DFT results

DFT-r2SCAN gives S substituting for Ge in B20 RuGe (space group P213) (1 in 16) a total spin moment per cell of 2 μ_B and a max. atomic spin moment m<sub>s</sub> of 0.201 μ_B.
SOGGA11 gives the Ti<sub>Ga</sub> defect (site 3 of 3) in orthorhombic AlGa<sub>3</sub>NAs<sub>3</sub> (space group Pmm2, #25) (site fraction 1/12) a total spin moment per cell of 0.961 μ_B and a max. atomic spin moment m<sub>s</sub> of 0.631 μ_B.